Computed values

- CaCo2CP (Cmcm): DFT (r2SCAN) bulk modulus 157 GPa
- Y4MgAl3 (P4/mmm, No. 123): DFT (r2SCAN) bulk modulus 61 GPa
- Y2ScN3 (P-3m1, No. 164): DFT (r2SCAN) bulk modulus 181 GPa
- HfTiMoCo (P4mm, No. 99): DFT (r2SCAN) bulk modulus 159 GPa
- Ca2CoRu3B4 (P-4m2, No. 115): DFT (r2SCAN) bulk modulus 97 GPa
- CaLaPt (P4/mmm, No. 123): DFT (r2SCAN) bulk modulus 51 GPa
- ScRhCu2 (P4/mmm, No. 123): DFT (r2SCAN) bulk modulus 151 GPa
- TlNdMo2O8 (P4/nnc): DFT (r2SCAN) bulk modulus 53 GPa
- WMo3Se4S4 (P-6m2, No. 187): r2SCAN+rVV10 bulk modulus 55 GPa
- HgCdTeS (R3m, No. 160): r2SCAN+rVV10 bulk modulus 50 GPa
- TlSrVS4 (P2_1/m, No. 11): r2SCAN+rVV10 bulk modulus 25 GPa
- CaGeF6 (Fm-3m, No. 225): DFT (r2SCAN) bulk modulus 66 GPa
- LaAu2 (P6/mmm, No. 191): DFT (r2SCAN) bulk modulus 84 GPa
- chalcopyrite BeSiP2: DFT (r2SCAN) bulk modulus 100 GPa
- TaPd5As (P4/mmm, No. 123): DFT (r2SCAN) bulk modulus 175 GPa
- ScTi2Rh3 (P4/mmm, No. 123): DFT (r2SCAN) bulk modulus 168 GPa
- LiPbP3O9 (P-1, No. 2): DFT (r2SCAN) bulk modulus 48 GPa
- MgCrTi(PO4)3 (R3c, No. 161): r2SCAN+U bulk modulus 142 GPa
- SrCoRuSi2 (I-4m2, No. 119): DFT (r2SCAN) bulk modulus 82 GPa
- Sc2PtAl8 (P4/mmm, No. 123): DFT (r2SCAN) bulk modulus 103 GPa
- ScPd3Ga2 (P6_3/mmc, No. 194): DFT (r2SCAN) bulk modulus 139 GPa
- HfAuSi (C2/m, No. 12): DFT (r2SCAN) bulk modulus 164 GPa
- Hf6CuSb2 (P-62m, No. 189): DFT (r2SCAN) bulk modulus 130 GPa
- Ti5AlSb2 (I4/mcm): DFT (r2SCAN) bulk modulus 125 GPa